According to r2SCAN+rVV10, the (001) facet of scandium(III) telluride (No. 71) (outermost layer a half-occupied layer of Te, subsurface Sc) has an azimuthally averaged tensile surface stress of -0.2 N/m.
According to DFT (r2SCAN), the (101) surface of ScIrGe (Pnma) (ending in ScGe over Sc) has an azimuthally averaged tensile surface stress of 0.1 N/m.
At the DFT (r2SCAN) level, the (100) facet of BaPdGe₃ (No. 107) (outermost layer BaPdGe₃, subsurface BaPdGe₃) shows an azimuthally averaged tensile surface stress of 1.3 N/m.
At the DFT (r2SCAN) level, the (001) facet of Sr₃Ga₃Al (No. 12) (outermost layer SrGa, subsurface SrGa and Sr) shows an azimuthally averaged tensile surface stress of 0.5 N/m.
At the DFT (r2SCAN) level, the (100) facet of Zr₂TiZn₃ (No. 123) (outermost layer a half-occupied layer of Zn, subsurface Zr₂Ti) shows an azimuthally averaged tensile surface stress of 2.4 N/m.
At the DFT (r2SCAN) level, the (010) facet of Sr₂Ga₂O₅ (No. 61) (outermost layer Sr, subsurface a half-occupied layer of Sr and O) shows an azimuthally averaged tensile surface stress of -0.2 N/m.
According to DFT (r2SCAN), the (001) surface of LaY3S6 (P21/m) (ending in S over YS) has an azimuthally averaged tensile surface stress of 0.5 N/m.
According to DFT (r2SCAN), the (100) facet of L21 Pd₂HfAl (outermost layer a half-occupied layer of Pd, subsurface HfAl) has an azimuthally averaged tensile surface stress of 2.9 N/m.
According to r2SCAN+rVV10, the (11-20) facet of wurtzite magnesium selenide (No. 186) (outermost layer MgSe, subsurface MgSe) has an azimuthally averaged tensile surface stress of 0.2 N/m.
At the DFT (r2SCAN) level, the (001) facet of LiSr₂ReN₄ (No. 11) (outermost layer Sr, subsurface N) shows an azimuthally averaged tensile surface stress of -0.6 N/m.
According to DFT (r2SCAN), the (010) facet of Sr₃CaCu₄O₈ (No. 47) (outermost layer a half-occupied layer of Cu₄O₄, subsurface Sr₃CaO₄) has an azimuthally averaged tensile surface stress of 2.4 N/m.
According to DFT (r2SCAN), the (001) facet of Y₅Ni₂Bi (No. 140) (outermost layer a half-occupied layer of Bi, subsurface 2 Y) has an azimuthally averaged tensile surface stress of 0.3 N/m.
According to DFT (r2SCAN), the (001) surface of W2B (I4/mcm) (ending in half a plane of B over 2 W) has an azimuthally averaged tensile surface stress of 2.7 N/m.
According to DFT (r2SCAN), the (001) facet of Zr₂Pt₂GaBi (No. 122) (outermost layer a half-occupied layer of Pt, subsurface Zr₂GaBi) has an azimuthally averaged tensile surface stress of 1.6 N/m.
At the DFT (r2SCAN) level, the (021) facet of FeIr₂ (No. 63) (outermost layer Fe, subsurface Ir) shows an azimuthally averaged tensile surface stress of 0.7 N/m.
According to r2SCAN+rVV10, the (111) facet of antiperovskite La₃AlN (outermost layer a half-occupied layer of N, subsurface La₃Al) has an azimuthally averaged tensile surface stress of 0.7 N/m.
According to r2SCAN+rVV10, the (110) facet of Ca₃YSe₄ (No. 65) (outermost layer a half-occupied layer of Ca, subsurface 2 Se) has an azimuthally averaged tensile surface stress of 0.0 N/m.
At the DFT (r2SCAN) level, the (10-1) surface of NbO2 (P21/c) (ending in O over O and Nb) shows an azimuthally averaged tensile surface stress of -0.4 N/m.
At the DFT (r2SCAN) level, the (10-10) facet of BiPtTeO₆ (No. 163) (outermost layer Te (out of PtTe), subsurface a half-occupied layer of O, a half-occupied layer of O, Pt (out of PtTe) and Bi₂O₄) shows an azimuthally averaged tensile surface stress of 2.0 N/m.
According to DFT (r2SCAN), the (103) facet of ScCu₂Si₂ (No. 139) (outermost layer Cu, subsurface Si) has an azimuthally averaged tensile surface stress of 1.2 N/m.
At the DFT (r2SCAN) level, the (10-11) facet of Sc₂AsS (No. 166) (outermost layer a half-occupied layer of S, subsurface Sc) shows an azimuthally averaged tensile surface stress of 0.6 N/m.
According to DFT (r2SCAN), the (100) facet of Ba₂Ir₂Ga₂B (No. 12) (outermost layer Ga, subsurface Ir) has an azimuthally averaged tensile surface stress of 0.3 N/m.
At the DFT (r2SCAN) level, the (001) facet of Nb₂O₂F₃ (No. 15) (outermost layer F, subsurface O) shows an azimuthally averaged tensile surface stress of -1.3 N/m.
At the DFT (r2SCAN) level, the (001) surface of ZrGa2 (Cmmm) (ending in half a plane of Ga over Zr2Ga) shows an azimuthally averaged tensile surface stress of 1.3 N/m.